DFT results

Mg3Sn3Zn2O8 (P4mm)
functional: PBEsol
remark: doubtful
hole mass (harmonic mean over directions): 2.180 m_e

Ca3SnSe4 (Cmmm)
functional: r2SCAN
hole mass (harmonic mean over directions): 0.701 m_e
shear modulus (Hill average): 32.44 GPa
Young's modulus (Hill average): 80.58 GPa
Poisson's ratio (Hill average): 0.242
longitudinal speed of sound in a polycrystal: 4.708 km/s

MgZnGe2As4 (I-4)
functional: r2SCAN-L
hole mass (harmonic mean over directions): 0.121 m_e
energy of mixing from MgGeAs2 and ZnGeAs2 in the I-42d structure: 9.165 meV/atom

SrTlO6I (P312)
functional: PBEsol
remark: doubtful
hole mass (harmonic mean over directions): 5.285 m_e

InAlBP3 (Cm)
functional: PBEsol
hole mass (harmonic mean over directions): 0.274 m_e
shear modulus (Hill average): 53.90 GPa
Young's modulus (Hill average): 135.9 GPa
Poisson's ratio (Hill average): 0.260
Vickers hardness (empirical estimate): 8.139 GPa

KScSSe (P3m1)
functional: PBEsol
remark: doubtful
hole mass (harmonic mean over directions): 0.467 m_e

AlPS2Se2 (C2)
functional: LDA
hole mass (harmonic mean over directions): 0.656 m_e
shear modulus (Hill average): 17.37 GPa
Young's modulus (Hill average): 43.32 GPa
Poisson's ratio (Hill average): 0.247
longitudinal speed of sound in a polycrystal: 3.891 km/s

SrMgSbH (P3m1)
functional: PBEsol
hole mass (harmonic mean over directions): 0.333 m_e
shear modulus (Hill average): 21.60 GPa
Young's modulus (Hill average): 53.59 GPa
elastic constant C11: 90.61 GPa
elastic constant C12: 40.75 GPa